Computed values

RPBE predicts that the (010) surface of Fe13Cu2Si4 (Cmcm) (remark: on (010), next to Cu) has a RPBE energy barrier for dissociative chemisorption of H<sub>2</sub>(g) of 0.90 eV.